Computed values

We ran rev-vdW-DF2 on (Nb_MoV_Se) pair in suspended monolayer 2H-MoSe2 (remark: not checked against measurements) and found that its binding energy (positive if they attract) (between neutral defects) is 0.07 eV.

We ran r2SCAN meta-GGA on an In atom (bonded to 5 O; to 6 O without the defect; 2.63 Å from the defect) at an O vacancy holding one H (charge +1; as H on metal; the missing O was bonded to 1 In, 2 Ga and 1 Zn; nearest metals Ga at 1.8 Å, Zn at 1.9 Å, In at 2.6 Å, Ga at 2.9 Å and Ga at 3.3 Å) in a-InGaZnO (In:Ga:Zn = 1:3:6) (remark: not checked against measurements; a learned potential made the glass; includes a lasting rearrangement of the glass; without the cell's charged background, about 0.2 eV higher per unit of positive charge; with the core hole its sign may differ) and found that its initial-state In 1s binding-energy shift (relative to its element's mean in the defect-free film) is 0.39 eV and its initial-state In 1s binding-energy shift (relative to the same atom without the defect) is 0.18 eV.

We ran r2SCAN+rVV10 on a free-standing (110) film of 5 cation layers cut from rock salt (Fm-3m) GaN (bare) (remark: this method missed its lab check; it may have no barrier to the lower form; only metastable) and found that its change from the bulk in the spacing between cation layers 1 and 2 (counted from the surface, mean of both faces) is -10.4 % and its change from the bulk in the spacing between cation layers 2 and 3 (counted from the surface, mean of both faces) is 5.2 %.

When dissociative electron attachment to gas-phase WOI2 yielding I⁻ and WOI is calculated with CCSD(T)//ωB97X-D3(BJ) (remark: not checked against measurements; some of this molecule's thresholds have a large triples correction), the thermochemical threshold energy at 0 K is 0.35 eV.

When pseudomorphic magnesium on molybdenum (100) (3 monolayers) is calculated with r2SCAN+rVV10 (remark: the slab's magnetism may be an artefact), the work function is 3.66 eV, the shortest distance from the first layer to substrate Mo is 2.86 Å and the magnitude of the top layer's Hirshfeld spin moment per atom is 0.00 μB.

We ran r2SCAN+rVV10 on the etch step (*N)2SiF2 + H2O(g) → (*N)SiF2(OH) + *NH (H2O breaking the Si-N back bond; once the site has reacted with 1 HF) on NH2/NH-terminated a-Si3N4 (4.3 NH2 nm⁻², 4.3 NH nm⁻²) (fourfold-coordinated Si, initially 1.59/1.61 Å from its F neighbors and 1.73/1.75 Å from its N neighbors, 1.73 Å bond dissociates, 1.16 nm² simulation cell) (remark: one patch of a glass that a learned potential made; one site of one small amorphous model; the surface is metastable, as it has a lower form) and found that its Si-O distance at the transition state (a bond that the reaction forms) is 1.95 Å, its N-H distance at the transition state (a bond that the reaction forms) is 1.33 Å, its O-H distance at the transition state (a bond that the reaction breaks) is 1.16 Å, its Si-N distance at the transition state (a bond that the reaction breaks) is 2.10 Å and its lower bound on the transition state's imaginary frequency is 714 cm-1.

We ran RPBE on Mg at the Cu/SiO2 coincidence phase boundary, (111) plane of Cu against the O-terminated (0001) plane of α-quartz SiO2 (one impurity atom per 0.66 nm², near-coincidence match of 4:1 surface cells, in-plane rotation 0°, misfit accommodated by straining SiO2 2.8% and 2.8%) (remark: the same calculation in r2SCAN missed its lab check; an idealized interface, with no sites tried inside the SiO2; the conductor would break within itself first; the bare oxygen-rich face may have a lower form) and found that its Rice-Wang change in the work of separation per solute atom (negative if embrittling) (solute on the Cu fracture surface) is 2.04 eV.

When Nb on Hf's site in free-standing monolayer 1T-HfS2 is calculated with dielectric-dependent range-separated hybrid r2SCAN (remark: such values missed their lab check), the transition level above valence band (-1/-2) is 2.88 eV, the transition level below conduction band (-1/-2) is 0.18 eV and the transition level relative to the vacuum level (-1/-2) is -4.62 eV.

When an In atom (bonded to 5 O at 2.07 to 2.27 Å) in amorphous In-Zn-O with In:Zn = 1:1 (melt-quench model no. 1, without defects) is calculated with r2SCAN meta-GGA (remark: such values missed their lab check, which had only other elements; a learned potential made the glass), the quadrupole coupling C_Q of ¹¹⁵In is 379 MHz and the field-gradient asymmetry η is 0.43.

We ran HSE06 on r2SCAN+rVV10 geometries on B:ZrO2 in the antipolar Pbca phase, 12.5 cation% B, with compensating V_O on 3.12% of O sites (unstressed, disorder represented by a single Zr28B4O62 quasirandom cell) (remark: not checked against measurements; the polar phase is strongly distorted) and found that its highest filled level relative to the polar Pca21 phase's (aligned at the anions) is 0.02 eV and its lowest empty level relative to the polar Pca21 phase's (aligned at the anions) is -0.09 eV.

We ran r2SCAN+rVV10 on layered hexagonal (held flat) AlN with Zr on 18.8% of the cation sites and compensating vacancies on 6.25% of the cation sites (stress-free, one quasi-random Al36Zr9N48 cell) and found that its effective coordination number of Al is 4.4, its mean bond length of Al is 1.949 Å, its effective coordination number of Zr is 4.7, its mean bond length of Zr is 2.095 Å, its effective coordination number of N is 4.1 and its mean bond length of N is 1.975 Å.

We ran r2SCAN-D4/SMD//B3LYP-D4 with 12 explicit outer waters on the acid ionization of [Co(H2O)6]³⁺ in water to H⁺ and the conjugate base [Co(OH)(H2O)5]²⁺ (remark: the same calculation in ωB97M-V/SMD missed its lab check; the method's mean absolute error on like measurements is 2.6 log units) and found that its pKa at 25 °C is -1.1.

When a regular Si-N bond near the interface of nitrided SiO2 on 4H-SiC(11-20) (0.8 Å into the 4H-SiC from interface 1, total charge 0, reaction: among the atoms of Si-N + HF, a step that breaks F-H and forms Si-F and N-H) is calculated with HISS (remark: one path at one site in one model; a more direct path may be much lower; not checked against measurements), the energy of the transition state relative to the neutral site alone and HF in the gas is 1.74 eV.

When dissociative ionization of gaseous NiPr2 to CH3CHNCH(CH3)2⁺ + CH3 + 2e⁻ by electron impact (parent molecule: diisopropylaminyl radical) is calculated with r2SCAN-D4//ωB97X-D3(BJ) (remark: not checked against measurements), the thermochemical threshold energy at 0 K is 8.95 eV.

We ran r2SCAN-D4//PBE0-D3(BJ) on the gas-phase reaction Cu(hfac)2 → Cu(hfac)(CF3) + CF3C(O)CHCO (hfac: hexafluoroacetylacetonate) (remark: the same calculation in ωB97M-V missed its lab check on main-group barriers; the saddle lies below the separated products; a bond opens before this saddle, over an unknown barrier) and found that its activation enthalpy at 298 K (one step) is 214.7 kJ/mol.

We ran HSE06 (partly with r2SCAN force constants) + T-matrix on the Ba_Si defect in 4H-silicon carbide (P63mc, No. 186) (4H, Si(k) site, q = -2) (remark: not checked against measurements; the defect's scattering is probably a little low; a weak resonance can come from the cell's size; from a small supercell, whose images affect the defect strongly) and found that its resonant phonon-scattering frequency is 2.9 THz.

When an N atom (in C6H16N, which has no bond to the surface; bonded to H and 3 C) of reacted NEt3 (turned into C6H16N (with H from the slab, with no bond to the surface)) on H/Ru(0001) (1 ML, fcc hollow) (coverage 0.99 × 10¹⁴ cm⁻²) is calculated with r2SCAN ΔSCF on r2SCAN+rVV10 geometries (remark: not checked against measurements; other products may be lower; the hole is probably overscreened in this small cell; a charge-transfer final state, so the main line may lie higher), the core-level N 1s binding-energy shift (relative to N bonded to 3 C in gaseous NEt3, after adding the adsorbate-free surface's work function) is 3.61 eV and the final-state (screening) part of the N 1s shift (relative to N bonded to 3 C in gaseous NEt3, after adding the adsorbate-free surface's work function) is -1.82 eV.

When an In atom (neighbours O at 2.05, 2.05, 2.12, 2.19 and 2.20 Å; nearest metal Ga at 3.13 Å; 2.35 Å from the defect) at an O vacancy (charge +1; the missing O was bonded to 1 In and 2 Ga; nearest metals Ga at 1.8 Å, Ga at 1.9 Å, In at 2.3 Å, In at 3.5 Å and Ga at 3.6 Å) in amorphous In-Ga oxide (In:Ga = 1:1) is calculated with LAK on r2SCAN geometries (remark: a learned potential made the glass; this form is never the stable one in HSE06), the net s spin on the atom (in its PAW sphere) is -0.002 electrons, the net p spin on the atom (in its PAW sphere) is -0.001 electrons and the net d spin on the atom (in its PAW sphere) is 0.003 electrons.

We ran r2SCAN meta-GGA on an In atom (bonded to 6 O; 3.97 Å from the defect) at an O vacancy holding two H (charge 0; as two H on metals; the missing O was bonded to 3 In and 1 Zn; nearest metals Zn at 2.1 Å, In at 2.2 Å, In at 2.3 Å, In at 2.5 Å and Zn at 3.1 Å) in a-InGaZnO (In:Ga:Zn = 4:2:3) (remark: not checked against measurements; a learned potential made the glass; with the core hole its sign may differ) and found that its initial-state In 1s binding-energy shift (relative to its element's mean in the defect-free film) is -0.13 eV and its initial-state In 1s binding-energy shift (relative to the same atom without the defect) is 0.07 eV.

We ran CCSD(T)//ωB97X-D3(BJ) on the reaction PbS2(g) → PbS(g) + S(g) (remark: not checked against measurements) and found that its bond dissociation energy at 0 K is 1.69 eV.

When gaseous BHEt2 (name: diethylborane) is calculated with ωB97M-V//ωB97X-D3(BJ), the vertical ionization energy is 10.49 eV and the adiabatic ionization energy is 9.57 eV.

When Hf(NMe2)4 adsorbed on chlorinated rutile TiO2(110), with 2.6 terminal Cl and 2.6 bridging Cl per nm² (coverage 0.87 per nm², intact) is calculated with rev-vdW-DF2//r2SCAN+rVV10 (remark: not checked against measurements; partly dissociated, with a bond stretched by over 18%; the gap nearly closes, so it's sensitive to the cell and method; depends on the slab's thickness; at best metastable, as a reacted form is lower in r2SCAN+rVV10), the adsorption energy (negative if bound) is -1.09 eV.

When B1-phase GaN with Er occupying 16.7% of cation sites (unstressed, disorder represented by a single Ga40Er8N48 quasirandom cell) is calculated with r2SCAN+rVV10, the volume per cation site is 21.36 Å³.

We ran r2SCAN+rVV10 on HfBr4 on hydroxylated α-Al2O3(0001) with 15.3 bridging OH per nm² (molecular adsorption, coverage 0.73 nm⁻²) and found that its net Bader charge on the adsorbate is -0.10 e and its vacuum level shift on adsorption is 2.08 eV.

We ran r2SCAN+rVV10 on Al/W co-substituted Hf0.5Zr0.5O2 (monoclinic, P21/c) with cation fractions of 12.5% and 6.25%, respectively (unstressed, disorder represented by a single Hf13Zr13Al4W2O64 quasirandom cell) (remark: not checked against measurements) and found that its mean optical permittivity is 4.68.

When the gas-phase ligand substitution of RuCl4 with SiH3N(CH3)2, giving Ru(N(CH3)2)Cl3 and releasing SiH3Cl is calculated with transition-state theory with Eckart tunneling on ωB97M-V//ωB97X-D3(BJ) (ωB97X-V for some structures) (remark: not checked against measurements; a ground state's spin is unsure; overstated, as the saddle lies below the reactants), the log10 of the reaction probability per collision (100 °C, high-pressure limit) is -2.0, the log10 of the reaction probability per collision (200 °C, high-pressure limit) is -2.9, the log10 of the reaction probability per collision (300 °C, high-pressure limit) is -3.5 and the log10 of the reaction probability per collision (400 °C, high-pressure limit) is -3.9.

We ran r2SCAN+rVV10 on the 180° domain wall on (110) in polar orthorhombic (Pca21) Hf0.5Zr0.5O2 (with the tetragonal pattern kept and the polar layers in register, cations ordered in planes that alternate along a) (remark: not checked against measurements) and found that its calculated band gap (of a single domain, on the supercell's k-mesh) is 4.6 eV, its calculated band gap (with the walls, on the supercell's k-mesh) is 4.6 eV, its valence band edge relative to a single domain's is 0.04 eV and its conduction band edge relative to a single domain's is 0.02 eV.

We ran ωB97M-V//ωB97X-D3(BJ) on gaseous NFBr2 (name: dibromofluoroamine) (remark: not checked against measurements; spin-contaminated) and found that its anion vertical detachment energy (the anion is much stretched) is 3.33 eV.

When one Ru atom on free-standing monolayer 1T-PtS2 with one S vacancy in the upper face is calculated with rev-vdW-DF2 on r2SCAN+rVV10 geometries (remark: not checked against measurements; from below, a trap on the path costs more to leave; assumes that the spin changes freely), the barrier to pass through the sheet from where it lands (from above) is 1.61 eV and the barrier to pass through the sheet from where it lands (from below) is 1.18 eV.

When In on Ru's site in B2 RuAl (Pm-3m) is calculated with DFT (PBEsol) (remark: not checked against measurements), the isotropic principal value of the elastic dipole (positive if it expands the crystal) is 10.5 eV.

When the reaction Ru(PF3)* → Ru* + PF3* on Ru/Si-terminated CsCl-type RuSi(110) is calculated with r2SCAN+rVV10//rev-vdW-DF2 (remark: this method puts whole depositions too far uphill), the reaction energy (each species adsorbed separately) is -0.06 eV.

When Al/Mo-terminated A15 Mo3Al(100) with a flat, clean surface (primitive surface cell) is calculated with r2SCAN meta-GGA (remark: not checked against measurements), the fraction of electrons reflected into another band is 0.31.